Mo(110), with half a layer of O in threefold hollows (2×1), after adsorbing 3.6 F per nm², 1.12 nm² cell / r²SCAN+rVV10 / pre-modification mean Bader charge of surface Mo that becomes bonded to 1 added F 0.45 e / mean Bader charge of surface Mo bonded to 1 added F, after modification 0.66 e / mean length of the intact back bonds to Mo, O before the modification (surface Mo bonded to 1 F of the added atoms) 2.593 Å / mean length of the intact back bonds to Mo, O after the modification (surface Mo bonded to 1 F of the added atoms) 2.598 Å
amorphous Ga2O3, O atom (bonded to 3 Ga at 1.84 to 1.90 Å) (the lower in coupling of 2 such), non-defective cell, melt-quench realization 1 / LAK on r²SCAN geometries (remark: such values missed their lab check; a learned potential made the glass) / ¹⁷O C_Q 3.40 MHz
the reaction IrH(PF3)4(g) + 5/2 (CH3)2NNH2(g) → Ir(s) + 2 HN(CH3)2(g) + 4 PF3(g) + HCN(g) + 2 NH3(g) / optB88-vdW//rev-vdW-DF2 (remark: this method missed its lab check, putting depositions too far uphill) / ΔE_elec of reaction 0.40 eV / reaction free energy at 200 °C with each gas at 1 bar -4.17 eV / reaction free energy at 300 °C with each gas at 1 bar -5.05 eV / reaction free energy at 400 °C with each gas at 1 bar -5.92 eV
low-density amorphous structure of InGaZnO4 at 4.75 grams per cubic centimetre, Zn atom (bonded to 4 O at 1.95 to 2.01 Å), non-defective cell, melt-quench realization 6 / HSE06 on r²SCAN geometries (remark: such values missed their lab check; a learned potential made the glass) / C_Q (e²qQ/h) of ⁶⁷Zn 31.5 MHz
W substitution at Mo paired with a neighbouring H adatom, free-standing 2D 2H-MoSe2 / r²SCAN+rVV10 (remark: the same atoms are lower as another defect; not checked against measurements) / E_bind (neutral defects, isolated defects minus complex) 0.00 eV
a-Si3N4 with 4.3 NH2/nm² and 4.3 NH/nm², reaction Mo(CO)6 → MoC6O6(NH2)* (in which the surface's Si-N bond parts, with what it took from the surface in brackets) at a full inhibitor layer of butanal (bound by butanal → C4H8O*; 0.9 per nm²), 1.16 nm² supercell / optB88-vdW//r²SCAN+rVV10 (remark: not checked against measurements; from a constrained structure, not a true saddle; its edge-sharing tetrahedra may be unusually reactive; one patch of a glass that a learned potential made; the slab has a lower form) / ΔE‡ relative to the separated reactants 0.72 eV / barrier height measured from the adsorbed state 1.47 eV / inhibitor-induced shift in transition-state energy (inhibited minus uninhibited surface, each at its best site) -0.18 eV
amorphous In-Ga-Zn oxide (In:Ga:Zn = 2:1:2), O atom (neighbours Ga at 1.85 Å (which has 3 O), Ga at 1.88 Å (5 O), Zn at 2.11 Å (4 O), Zn at 2.14 Å (5 O); 3.43 Å from the defect) at an O vacancy (charge +1; the missing O was bonded to 1 In, 1 Ga and 1 Zn; nearest metals Ga at 1.9 Å, Zn at 2.1 Å, Zn at 2.6 Å, In at 3.0 Å and Ga at 3.7 Å) / HSE06 on r²SCAN geometries (remark: a learned potential made the glass; this form is never the stable one in HSE06) / l = 0 component of the spin population in the atom's PAW augmentation sphere 0.004 electrons / p spin population ρp inside the atom's PAW sphere 0.050 electrons
gaseous Nb(NH2)5, name: pentaamidoniobium / ωB97M-V without VV10//ωB97X-D3(BJ) (remark: not checked against measurements) / orientationally averaged static electronic polarizability 14.7 Å3
La-substituted polar orthorhombic Hf0.5Zr0.5O2 with La on 18.8% of cation sites and 4.69% of the O sites vacant to compensate it, fully relaxed, single Hf13Zr13La6O61 SQS / r²SCAN (remark: not checked against measurements; the polar phase is strongly distorted) / tr(ε∞)/3 4.74
otherwise pristine Si(001)-2×1 surface except for one P atom located just underneath the site, reaction H* + H* → H2(g) (recombinative desorption) at the two atoms of one dimer (Si-H and Si-H), 2.36 nm² surface cell / RPBE//r²SCAN+rVV10 (remark: r2SCAN+rVV10 missed its lab check on barriers) / activation energy 2.47 eV / activation energy of the reverse reaction starting from the adsorbed products 0.74 eV
α-PbO2-type polymorph of TiO2 with 1 Al-for-Ti and 1 F-for-O substitutions in 8 f.u., lowest-energy config. found, stress σ = 0 / GGA-PBEsol (remark: the same calculation in r2SCAN+rVV10 missed its lab check; these methods wrongly put other TiO2 phases below rutile; the α-PbO2-type cell's phonons weren't tested) / ΔE vs. rutile -6.0 meV per formula unit
N occupying the oxygen site in amorphous 3:2:1 In-Ga-Zn oxide, 3-fold O site, pre-defect bonds to In of 2.08/2.13/2.27 Å / r²SCAN (remark: a learned potential made the glass; not checked against measurements, and a related check on crystals missed; a single hole may be bound too weakly; one site in one model) / effective correlation energy U -0.14 eV
the aqueous equilibrium [Au(H2O)4]³⁺ + C3H2O4²⁻ ⇌ [Au(C3H3O4)(OH)(H2O)2]⁺ + H2O, ligand, in any protonation state: malonate / ωB97M-V/SMD//B3LYP-D4 with 12 explicit outer waters (remark: this method missed its lab check; the method's mean absolute error on like measurements is 1.8 log units) / log10 of the complex formation constant at 25 °C 14.2 / ΔG° of reaction at 25 °C -80.9 kJ mol⁻¹
Al(N(CH3)2)2(iPr-amd) adsorbed on Al-terminated θ-CuAl2(001), iPr-amd: N,N'-diisopropylacetamidinate / rev-vdW-DF2 / change in zero-point energy upon adsorption 0.1 eV / adsorbate net charge from Bader charge analysis -0.48 e / ΔΦ upon adsorption (1 adsorbate per 1.83 nm²) -1.29 eV / highest adsorbate normal-mode frequency (harmonic approximation) 3090 cm-1
free-standing brookite TiO2 nanosheet with (100) faces and 6 cation layers, orientation given for a 9.2 × 5.4 × 5.1 Å bulk cell, each surface carrying 4 adsorbed H2O per 28 Å² / r²SCAN+rVV10 (remark: not checked against measurements) / mean QTAIM charge of surface H2O with 1 nearest-neighbour cation 0.02 e
Co at the Σ5 (310)[001] symmetric tilt grain boundary in bcc Nb, substituting on the most open Nb site, one solute atom per 0.86 nm² / r²SCAN (remark: this method missed its lab check; the two sides sheared, so it depends on the coverage) / dopant or impurity segregation energy, bulk Nb substitutional site as zero (negative if trapped) -0.24 eV